First-principles data

Al3Ga5Te2Se2S4 [P1]
functional: DFT (PBEsol)
directionally averaged hole effective mass (harmonic mean): 0.800 m₀
ΔH_mix relative to Al4TeSeS2 (Pm) and Ga4TeSeS2 (Pm): -20.51 meV/atom

WTi4C5 [#166]
functional: DFT (PBEsol)
cell length a: 3.038 angstrom
lattice constant c: 37.39 angstrom

CdIn2O4 [#141], Zr_In, 1 in 8
functional: PET-OMAD-S (machine-learned potential)
substitution energy: -4.58 eV

SnPtS3Se [#46], neutral Se_S (next to 2 Pt and 1 Sn), 24-atom cell, from the pure elements
functional: DFT (PBEsol)
E_form: 0.12 eV